Formula	Theory	Result
cubic LuS(100) on cubic NaCl(100)	r2SCAN+rVV10	shortest interfacial contact distance 2.70 Å; interface dipole Δ 1.36 eV
orthorhombic perovskite SrRuO3(010) on cubic ZnS(100)	r2SCAN+rVV10	shortest interfacial contact distance 1.91 Å; interface dipole Δ 0.765 eV
B1 NaI(110) on skutterudite IrSb3(110)	r2SCAN+rVV10	shortest interfacial contact distance 2.79 Å
P63/mmc Ru(10-10) on R-3m CuAlO2(01-12)	r2SCAN+rVV10	shortest interfacial contact distance 2.16 Å; interface dipole Δ 0.496 eV
Fm-3m Au(100) on P4/nmm BiOBr(001)	r2SCAN+rVV10	shortest interfacial contact distance 3.02 Å; interface dipole Δ 0.313 eV
hexagonal Hf5Ge3(0001) on cubic ZnSe(111)B, lattice match 3	r2SCAN+rVV10	shortest interfacial contact distance 2.60 Å; interface dipole Δ -2.01 eV
Fm-3m AcH2(111) on Fm-3m MgO(100)	r2SCAN+rVV10	shortest interfacial contact distance 2.12 Å; interface dipole Δ 0.407 eV
cubic BeS(110) on SiO2(110) [I-42d]	r2SCAN+rVV10	shortest interfacial contact distance 1.47 Å
hexagonal Cr2AlC(0001) on cubic BAs(110)	r2SCAN+rVV10	shortest interfacial contact distance 2.03 Å; interface dipole Δ -0.267 eV
hexagonal AuSn(0001) on tetragonal CuAlS2(110)	r2SCAN+rVV10	shortest interfacial contact distance 2.44 Å; interface dipole Δ -0.814 eV
cubic RbF(100) on orthorhombic Bi2SiO5(100)	r2SCAN+rVV10	shortest interfacial contact distance 2.28 Å; interface dipole Δ -2.95 eV
cubic Nb3Pt(110) on orthorhombic MgSiN2(010), lattice match 2	r2SCAN+rVV10	shortest interfacial contact distance 2.01 Å; interface dipole Δ 0.660 eV
hexagonal Ti(0001) on trigonal La2O3(0001)	r2SCAN+rVV10	shortest interfacial contact distance 2.01 Å; interface dipole Δ 2.63 eV
C2/m TiO(20-1) on Fm-3m SrS(100), fit 2	r2SCAN+rVV10	shortest interfacial contact distance 2.59 Å; interface dipole Δ 0.172 eV
α-Al(110) on zircon-type HfSiO4(101), lattice match 2	r2SCAN+rVV10	shortest interfacial contact distance 1.82 Å; interface dipole Δ 1.66 eV
rhombohedral Ti5Al2C3(0001) on hexagonal GaN(0001)A, lattice match 2	r2SCAN+rVV10	shortest interfacial contact distance 1.97 Å; interface dipole Δ -1.39 eV